Simulation summary

Calculations on TaPtSe4 (C2/c) with PET-OMat-S (machine-learned potential) (remark: doubtful: it includes the strain energy of another functional's geometry) yield an E_f of -0.47 eV atom⁻¹.

With r²SCAN, we obtain for Na2ZnBr2I2 (P1) an incompressibility of 8 GPa.

Calculations on Ag8CuSn3 (P3m1) (at a pressure of 2 GPa) with r2SCAN+D3(BJ) (remark: doubtful) yield a density of states within about 0.4 eV of the Fermi energy of 0.336 states/eV per atom.

Calculations on K2PdSe2 (Cmc21) (fixed K2PdS2 cell) with revTPSS yield an effective mass of electrons of 0.64 mₑ.

With HSE06+D3, we obtain for C2N2Te (Cmce) an atomic volume of 22.9 Å³/atom.

Calculations on ordered Hf0.5Ti0.5Rh3 (P4/mmm) (under biaxial strain of +2.4% in the (001) plane, other dimensions fixed) with HSE06 yield a theoretical bandgap energy of 0.00 eV.

Calculations on rock salt AlN (+1.5% uniaxial deformation along [001], cell otherwise fixed) with HSE06+BSE yield a n(589 nm) with excitonic effects of 2.379. As measured, unstrained AlN (P63mc) has a refractive index of 2.043 (extrapolated to infinite wavelength).

With r2SCAN+D3(BJ), we obtain for BeCu3Te4 (P-43m) an atomic volume of 23.8 Å³/atom.

With PBEsol+DMFT, we obtain for TaNbN (P4/nmm) a theoretical bandgap energy of 0.00 eV.

Calculations on beta-cristobalite SiO2 (I-42d) (biaxial ε_∥ = +2.4%, (100) plane) with GLLB-SC yield an effective mass of electrons of 0.61 mₑ. In experiments on SiO2 (amorphous), the electron mass is 0.5 m_e (film, tunnelling effective mass, thermally grown thin oxide, Fowler-Nordheim tunnelling).

With SG4, we obtain for Hg2SiTe4 (I-42m) an E_f of -0.07 eV atom⁻¹.

Calculations on ordered Cd0.8Mg0.2S0.6Te0.4 (Cm) with r²SCAN yield an average of the 4 shortest interatomic distances from the Mg site of 2.673 angstrom.

With PBEsol+SOC, we obtain for UCo4B (P6/mmm) (remark: doubtful) a density of states within about 0.4 eV of the Fermi energy of 1.306 states/eV per atom, a maximum atom-resolved spin moment of 1.019 μ_B and a magnitude of the largest atomic orbital magnetic moment of 0.567 μ_B.

Calculations on ZrRhGa (P-6m2) with HISS yield a density of states within about 0.2 eV of the Fermi energy of 0.371 states/eV per atom, an avg. Fermi velocity v_F of 5.979 10⁵ m/s and an energy relative to the P-62m phase of 121.0 meV atom⁻¹.

Calculations on Ba2Nb5O9 (P4/mmm) with vdW-DF-cx yield a theoretical bandgap energy of 0.00 eV.

With EV93, we obtain for Co3CuSe4S4 (C2/m) a density of states within about 0.4 eV of the Fermi energy of 0.601 states/eV per atom.

With rVV10, we obtain for C2H4O2SSe (Pc) (at a pressure of 3 GPa) a frequency of the lowest Γ-point optical mode (negative values denote imaginary frequencies) of 39.46 cm⁻¹.

Calculations on CuSe (I4/m) with PBEsol+DMFT yield a theoretical bandgap energy of 0.00 eV.

Calculations on Ti2FeCoSb2 (R3m) with PBEsol yield a density of states within about 0.2 eV of the Fermi energy of 1.044 states/eV per atom, a spin polarisation in the vicinity of the Fermi level of -47.63 % and a maximum atom-resolved spin moment of 0.772 μ_B.

Calculations on HfTaNbWC4 (Cm) (-1.5% uniaxial deformation along [001], cell otherwise fixed) with PBEsol yield a density of states within about 0.2 eV of the Fermi energy of 0.304 states/eV per atom, an E_strained − E_unstrained of 4.832 meV atom⁻¹ and a uniaxial stress (+ tensile, − compressive) of -9.529 GPa.

Calculations on ordered Mg0.1Zn0.3Cd0.6S0.2Te0.8 (P1) with r²SCAN yield an effective mass of electrons of 0.12 mₑ.

Calculations on ZnSnSb2 (I-42d) (+2.4% axial strain in the [110] direction) with LDA (remark: doubtful: the gap is so narrow that the bands may be crossed or inverted) yield a theoretical direct band gap of 0.032 eV. In the lab, unstrained ZnSnSb2 (chalcopyrite, I-42d) shows a band gap of 0.4 eV (298 K).

With HSE06, we obtain for MoPdS4 (P21/c) an E_f of -0.32 eV atom⁻¹.

With HSE06, we obtain for MgZrN2 (P3m1) (remark: without LO-TO splitting) a highest optical phonon frequency at Γ of 683 cm⁻¹.